r2SCAN run on Ag3Mo2O8 (space group Cmce) finished: states at the Fermi level = 0.19 per eV per atom
r2SCAN run on YNi2Si (space group P6_3/mmc) finished: states at the Fermi level = 0.59 per eV per atom
r2SCAN run on Ag6ZnAl3 (space group P21/m) finished: states at the Fermi level = 0.28 per eV per atom
r2SCAN run on HoNi2P2 (space group I4/mmm) finished: states at the Fermi level = 0.29 per eV per atom
r2SCAN+rVV10 run on Ca3Ag2Zn2Sb4 (space group P-3m1) finished: states at the Fermi level = 0.068 per eV per atom
r2SCAN run on Y3GaAl2 (space group P-3m1) finished: states at the Fermi level = 0.33 per eV per atom
r2SCAN run on MgPdPt2 (space group P4/mmm) finished: states at the Fermi level = 1.01 per eV per atom
r2SCAN run on Sc4Ru3Sn (space group R-3m) finished: states at the Fermi level = 0.44 per eV per atom
r2SCAN run on Ba6Zn2N (space group P2_1/c) finished: states at the Fermi level = 0.40 per eV per atom
r2SCAN run on Sr2MgCu3Ge4 (space group P-4m2) finished: states at the Fermi level = 0.39 per eV per atom
r2SCAN run on Y2ScMg (space group Imm2) finished: states at the Fermi level = 1.10 per eV per atom
r2SCAN run on MgRu2Sb2 (space group I4/mmm) finished: states at the Fermi level = 0.37 per eV per atom
r2SCAN+rVV10 run on LaCrSb3 (space group Pbcm) finished: states at the Fermi level = 0.43 per eV per atom
r2SCAN run on Pt8Cu2Sb (space group C2/m) finished: states at the Fermi level = 0.79 per eV per atom
r2SCAN run on Ca8GaSn2 (space group C2/m) finished: states at the Fermi level = 0.44 per eV per atom
r2SCAN run on TaNb6Mo3 (space group P2_1/m) finished: states at the Fermi level = 0.92 per eV per atom
r2SCAN+rVV10 run on Ta2MoSeS5 (space group Cm) finished: states at the Fermi level = 0.44 per eV per atom
r2SCAN run on SrRhZn2Ga (space group P4/mmm) finished: states at the Fermi level = 0.36 per eV per atom
r2SCAN run on Zr2N (space group P4_2/mnm) finished: states at the Fermi level = 0.43 per eV per atom
r2SCAN run on Sc2MgPt3 (space group P4/mmm) finished: states at the Fermi level = 0.43 per eV per atom
r2SCAN run on SrOs2P2 (space group I4/mmm) finished: states at the Fermi level = 0.35 per eV per atom
r2SCAN run on Zr6NbZn5 (space group Immm) finished: states at the Fermi level = 0.88 per eV per atom
r2SCAN+rVV10 run on Ca4GeBr5 (space group C2/m) finished: states at the Fermi level = 0.26 per eV per atom
r2SCAN run on Sr2Rh3AgSn4 (space group P-4m2) finished: states at the Fermi level = 0.57 per eV per atom